Within DFT (r2SCAN), Ge4Ir4O5 in No. 2 is found to have a volume of 16.7 Å³/atom.

Within DFT (r2SCAN), NiPd5Zn2 in No. 47 (remark: the magnetic order is undecided) is found to have a net moment of 0.16 μB/atom.

CaHgMo2O8 in No. 14 was studied in r2SCAN+rVV10, where its net moment equals 0.00 μB/atom.

CoGeSc in No. 62 was studied in DFT (r2SCAN), where its volume equals 15.4 Å³/atom.

B2La3Ni13 in No. 191 was studied in DFT (r2SCAN), where its bulk modulus equals 151 GPa.

a (001)-oriented AsPRu surface in No. 14 was studied in DFT (r2SCAN), where its surface energy equals 1.49 J/m2.

Within DFT (r2SCAN), NaCaBiMoO6 in Pna21 is found to have a shear modulus of 22 GPa and a Young's modulus of 57 GPa.

Br3Mg2S2 in No. 2 was studied in DFT (r2SCAN), where its net moment equals 0.00 μB/atom.

Within hybrid DFT (HSE06), N8Re2Zn5 in No. 119 is found to have a calculated band gap of 1.94 eV.

Within r2SCAN+U, CdNiPt3O8 in R-3m is found to have a shear modulus of 55 GPa and a Young's modulus of 142 GPa.

Within r2SCAN+rVV10, N4O12Sn in No. 14 is found to have a shear modulus of 7 GPa and a Young's modulus of 19 GPa.

Within hybrid DFT (HSE06), Ca6HfO8 in No. 69 is found to have a volume of 14.1 Å³/atom.

Within r2SCAN+U, BCo7Cs16Li16O32 in No. 1 (remark: the magnetic order is undecided) is found to have a net moment of 0.08 μB/atom.

Within r2SCAN+rVV10, Sc2Te3 in No. 12 is found to have a density of 5.28 g/cm³, an energy above competing phases of 44 meV/atom and a cohesive energy of 4.59 eV/atom. In the lab, Sc2Te3 (hexagonal) shows a density of 5.29 g/cm³ (298 K). In the lab, Sc2Te3 (phase not stated) shows a cohesive energy of 4.38 eV per atom (heats of formation).

Within r2SCAN+rVV10, Ag3S4V in No. 121 is found to have a volume of 21.8 Å³/atom.

a (31-1)-oriented O6PbZr2 surface in No. 14 (on: anion) was studied in DFT (r2SCAN), where its adsorption energy of H on an anion equals -2.04 eV.

Ba2Ga5Zn3 in No. 115 was studied in r2SCAN+rVV10, where its energy of formation equals -0.41 eV/atom.

Within r2SCAN+rVV10, CsInLa4Te4 in No. 10 is found to have a bulk modulus of 40 GPa.

Within DFT (r2SCAN), N2TeZr2 in No. 194 is found to have a net moment of 0.00 μB/atom.

Ag2AsF7 in No. 227 was studied in r2SCAN+rVV10, where its density equals 5.24 g/cm³, its energy above competing phases equals 17 meV/atom and its cohesive energy equals 3.46 eV/atom.

defect chalcopyrite HgGa2S4 in I-4 was studied in DD-r2SCANH with spin-orbit coupling, where its calculated band gap equals 3.05 eV. Experiment gives HgGa2S4 (I-4) a band gap of 2.84 eV (defect chalcopyrite, 298 K).

Within r2SCAN+rVV10, the H interstitial in SbSc4Te3 in No. 139 is found to have a binding energy of one added H atom of -0.19 eV, a volume that one added H atom takes up of 4.1 Å³ and a change of the cell's net moment with one H atom added of 0.35 μB.

BiLa3O3 in No. 12 was studied in DFT (r2SCAN), where its density equals 7.10 g/cm³, its energy above competing phases equals -25 meV/atom and its cohesive energy equals 6.25 eV/atom.

Within DFT (r2SCAN), the (210) surface of MoIrB in Pnma is found to have a work function of 4.95 eV.